Calculated properties

Crystal	Symmetry	Case	Functional	Remark	Result
gas-phase dissociation SnCl(OEt)⁺ → Sn(OEt) + Cl⁺	-	-	ωB97M-V//ωB97X-D3(BJ)	not checked against measurements	0 K dissociation energy 8.01 eV
Cu adatom on Al/Cu-terminated D513 Cu2Al3(10-10)	-	unreconstructed surface, lowest-energy termination	r²SCAN + transition-state theory with r²SCAN vibrations	this method missed its lab check on pure metals' adatoms; its lowest form is Cu on Al's site plus Al adatom; a lower form of the defect may exist; this ideal face wouldn't be stable in equilibrium	log10[D$_d$ (cm²/s)] across [010] at T = 300 °C -9.5; log10 of the surface-layer thickness–diffusivity product for mass transport (δD, cm^3 s^-1), 100 °C, across [010], at exact stoichiometry -26.0; log10 of the surface-layer thickness–diffusivity product for mass transport (δD, cm^3 s^-1), 300 °C, across [010], at exact stoichiometry -20.5; log10 of the surface-layer thickness–diffusivity product for mass transport (δD, cm^3 s^-1), 400 °C, across [010], at exact stoichiometry -19.0
amorphous In-Ga oxide (In:Ga = 3:1)	-	In atom (bonded to 5 O; 2.27 Å from the defect) at an O vacancy (charge +2; the missing O was bonded to 3 In and 1 Ga; nearest metals Ga at 1.9 Å, In at 2.3 Å, In at 2.5 Å, In at 2.5 Å and In at 3.4 Å)	HSE06 on r²SCAN geometries	such values missed their lab check, which had only other elements; a learned potential made the glass; includes a lasting rearrangement of the glass	¹¹⁵In quadrupole coupling C_Q (eQV_zz/h) -395 MHz
amorphous HfO2 with 6.7 OH per nm²	-	reaction [C5H7O2]* + Ru(EtCp)2 → EtCp* + [C5H7O2]Ru(EtCp)* (Ru(EtCp)2 = bis(ethylcyclopentadienyl)ruthenium) at a full inhibitor layer of acetylacetone (enol) (bound by Hacac + OH* → C5H7O2* + H2O; 3.3 per nm²), 1.19 nm² cell	optB88-vdW//r²SCAN+rVV10	not checked against measurements; from a constrained structure, not a true saddle; one patch of a glass that a learned potential made	apparent activation energy relative to the separated reactants 3.41 eV
4H-SiC	P63mc	B on Si's site next to interstitial C, 4H polytype, charge +1, Cs symmetry, local vibrational mode: the 2nd highest of 5	r²SCAN	-	fractional contribution of the defect's carbon atom to the kinetic energy of the mode 0.54; fraction of the mode's kinetic energy on one C atom 1.47 Å from the defect C atom 0.24; fraction of the mode's kinetic energy on one C atom 1.48 Å from the defect C atom 0.17; angle of the mode eigenvector to the crystallographic c axis at the defect's carbon atom 34 degrees
[Ga(C$_3$H$_2$O$_4$)(H$_2$O)$_4$]+ (solvent: water)	-	octahedral, singlet, ligand bound by 2 carboxyl O; ligand, in any protonation state: malonate	B3LYP-D4/C-PCM with no outer waters	-	internuclear distance between the most positively charged H and the O bonded to it 0.974 angstrom; zero-point vibrational energy 409.8 kJ/mol; coordination number of Ga 6
aqueous cleavage of the Si-H bond of Si-H at a corner of a ten-atom cage cut from silicon and capped with H, as on a (111) face (a cluster model of silicon) by OH⁻	-	3 extra explicit H2O, [etchant] = 1 M, associative pathway	ωB97M-V/SMD//B3LYP-D4	this method missed its lab check	overall free-energy barrier ΔG‡ (25 °C, largest climb from the reactants or any earlier minimum) 98.5 kJ/mol; log10 of the pseudo-first-order Eyring rate constant per bond in s⁻¹ at 25 °C and 1 mol/L etchant -4.5; dilute-limit log k at 25 °C (k = second-order Eyring rate constant per bond in M⁻¹ s⁻¹) -4.5
Mg at the Mo/α-Al$_2$O$_3$ coincidence phase boundary, (110) plane of Mo against the Al-terminated (0001) plane of α-Al$_2$O$_3$	-	one solute per 0.77 nm² of interface, lattice-matched at 11:4 surface cells with a 7.1° twist, mismatch strain of 2.4% and -3.9% taken up by Al$_2$O$_3$	RPBE	not checked against measurements; an idealized interface, with no sites tried inside the Al2O3; the cell's two interfaces act on each other across the thin layer	E$_{seg}$ at the most favorable segregation site, relative to a substitutional site in bulk Mo (negative if bound) -2.13 eV